DFT results

compound & system & method & n at 265 nm (for ħω < direct E$_{g}$) & Δn at 265 nm (for hν < direct E$_{g}$) \\
\hline
G-La$_{2}$Si$_{2}$O$_{7}$ & gap: HSE06, wavelength: 265, thickness: 500 & r2SCAN with independent particles and HSE06's gap, at 265 nm & 1.85 & 0.005 \\